Calculated properties

With PBEsol on r2SCAN+rVV10 geometries, we obtain for a free-standing (111) film of 3 cation layers cut from polar orthorhombic (Pca21) ZrO2 (polar axis c, with 4 H2O taken up on each face per 46 Å² cell) (remark: the same calculation in r2SCAN+rVV10 missed its lab check; includes the effect of the field from its faces' net charge) a total-energy change on adsorption per H2O added to the pristine slab (negative if stabilizing) of -1.128 eV.

Calculations on a vacuum-separated HfO2 (001) slab containing 6 cation planes and constructed from the non-centrosymmetric orthorhombic structure (space group Pca2_1) (polar axis ∥ c, 1×2 cell (52 Å²), OH⁻ adsorption on the (+) face and H⁺ adsorption on the (−) face, 2 each per cell) with HSE06 on r2SCAN+rVV10 geometries (remark: not checked against measurements; rough, as the bare film leaves this phase) yield a total-energy change per pair of compensating surface charges, relative to the bare film, with H2O consumed (negative if favored) of -0.633 eV.

With one-shot HSE06 on r2SCAN+rVV10 orbitals and geometries, we obtain for a vacuum-separated Hf0.5Zr0.5O2 (011) slab containing 8 cation planes and constructed from the non-centrosymmetric orthorhombic structure (space group Pca2_1) (1×2 slab, polar along c, layer-by-layer Hf/Zr ordering, each 75 Å² cell carrying 3 added F⁻ on its positive face and 3 F in place of O on its negative face) (remark: not checked against measurements; includes the effect of the field from its faces' net charge; rough, as the bare film leaves this phase) a reaction energy ΔE_r of the bare film with HF, releasing H2O, per pair of charges placed on the faces (negative if exothermic) of -1.846 eV.